First-principles data

trigonal Hf₃ScC₂Te₂ (P3̄m1, #164), P3̄m1 site ordering, fraction of unlike pairs = 17%
functional: PET-MAD-S 1.6 (machine-learned potential)
E_form: -1.02 eV per atom